First-principles data

r²SCAN gives an In atom (neighbours O at 2.04, 2.08, 2.17, 2.17 and 2.32 Å; nearest metal In at 3.15 Å; 4.93 Å from the defect) at an O vacancy (charge +1; the missing O was bonded to 1 In, 1 Ga and 2 Zn; nearest metals Zn at 1.9 Å, Ga at 2.0 Å, In at 2.5 Å, Zn at 2.9 Å and Ga at 3.7 Å) in InGaZnO4 (amorphous, quench rate = 3 K/ps) (remark: not checked against measurements; a learned potential made the glass; this method's Ga and In couplings were 30 to 70% too small in two measured radicals; the isotropic part lacks core polarization; this form is never the stable one in HSE06) an isotropic ¹¹⁵In hyperfine coupling of 131 MHz, a principal ¹¹⁵In hyperfine value (smallest in size) of 127 MHz, a principal ¹¹⁵In hyperfine value (middle in size) of 127 MHz and a principal ¹¹⁵In hyperfine value (largest in size) of 138 MHz.